Simulation summary

PrCd2 (space group P6/mmm) was studied in PBEsol+U+SOC, where its average DOS within approximately ±0.2 eV of the Fermi level equals 0.834 states/eV per atom, its maximum atom-resolved spin moment equals 2.376 μB and its maximum absolute m_orb over all atomic sites equals 1.394 μB. Within r2SCAN+SOC, As substituting for Bi in rhombohedral Bi (space group R-3m) (1 in 32) (remark: doubtful) is found to have an average DOS within approximately ±0.4 eV of the Fermi level of 0.163 states/eV per atom. The (010) surface of orthorhombic YPtAl (space group Pnma) (6.6 Å thick film) was studied in PBEsol, where its average DOS within approximately ±0.2 eV of the Fermi level equals 0.855 states/eV per atom. Within HSE06, Sn2Ge3Se2Te3 (space group R3m) is found to have a calculated minimum direct band gap of 0.716 eV. Within HISS, the (112̄0) surface of trigonal CoPt₂O₆ (space group P3̄1m) (10.2 Å thick film) (remark: doubtful) is found to have a calculated energy band gap of 0.96 eV. Within r2SCAN, the (010) surface of Mg2Rh3Si (space group Cmmm) (12.7 Å film) is found to have a mean nearest-neighbour distance of 2.547 Å, a film thickness (nucleus to nucleus) of 11.02 Å and a closest atom–atom distance of 2.465 Å. A silicon-for-gallium substitution in monoclinic Ru₂GaB (space group P2₁/m) (1 of 8 replaced) was studied in r2SCAN+SOC (remark: doubtful: it includes the strain energy of another functional's geometry), where its energy of substitution equals -0.38 eV. Within vdW-DF-cx, Cl substituting for O (next to 1 Ni and 3 Sc) in CaSc4NiO8 (space group R3m) (1 in 16) is found to have a net spin magnetisation per cell of 3 μB and a maximum atom-resolved spin moment of 1.500 μB. Neutral antisite mercury on the zinc sublattice in tetragonal CdHg₂ZnTe₄ (space group P4̄m2) (32-site supercell) was studied in HISS+SOC, where its calculated largest Eg near the Fermi energy equals 0.672 eV and its calculated ε(lowest unoccupied) − ε(highest occupied) equals 0.672 eV. A neutral Au vacancy in Ir2AuZn4 (space group Cmmm) (28-atom cell, from the pure elements) was studied in rMS-RPBEl (remark: doubtful: it includes the strain energy of another functional's geometry), where its formation enthalpy equals 0.58 eV. A neutral silver-site vacancy in hexagonal AgAuAl₂O₄ (space group P6̄m2) (32-atom cell, chemical potentials of the pure elements) was studied in SOGGA, where its formation enthalpy equals 0.47 eV. A neutral carbon-site vacancy in Nb₂CuC MAX phase (32-site supercell) was studied in HSE06, where its average DOS within approximately ±0.4 eV of the Fermi level equals 0.495 states/eV per atom. The (010) surface of Ag2SiTe3 (space group Cmc21) (11.4 Å film) was studied in HSE12s, where its electron affinity (EA) equals 4.11 eV. PdNi4 (space group I4/m) was studied in SevenNet-l3i5 (machine-learned potential), where its cell volume per atom equals 11.8 Å³ per atom. The (001) surface of Cr4SnS8 (space group F-43m) (5.0 Å film) was studied in r2SCAN, where its electron affinity (EA) equals 5.09 eV. tetragonal Pd₆InSb (space group I4/mmm) was studied in r2SCAN+SOC, where its average DOS within approximately ±0.4 eV of the Fermi level equals 0.467 states/eV per atom.